Calculated properties

As₂Sb₂Se₃Te₃ [C2/m] by DFT-PBEsol => mean As-site bond distance (CN = 6) 2.817 Å
AuAsP₂O₇ [C2] by DFT-PBEsol => mean As-site bond distance (CN = 6) 2.197 Å
Pb2BiAsS6 [C2/m] by DFT-PBE => mean As-site bond distance (CN = 6) 2.456 Å